DFT results

r2SCAN gives the O atom (of those within 4 Å) whose 1s level changes most at an O vacancy (charge 0) in a-InGaZnO (In:Ga:Zn = 2:1:1) (remark: such values missed their lab check; a learned potential made the glass; some sites may ionize in a larger cell; some sites include a lasting rearrangement of the glass) a mean magnitude of the ¹⁷O quadrupolar coupling constant C_Q over 27 sites of 3.31 MHz, a smallest magnitude of C_Q = e²qQ/h for ¹⁷O among 27 sites of 1.72 MHz, a maximum magnitude of the ¹⁷O quadrupolar coupling constant C_Q over 27 sites of 5.88 MHz, a 1σ variation over 27 sites in the unsigned ¹⁷O NMR quadrupolar coupling C_Q of 1.26 MHz, a mean magnitude of the ¹⁷O quadrupolar coupling constant C_Q over the 4 sites coordinated by 2 In and 1 Ga of 3.93 MHz and a size of the quadrupole coupling C_Q of ¹⁷O (mean over the 5 sites where it's bonded to 2 In, 1 Ga and 1 Zn) of 2.86 MHz.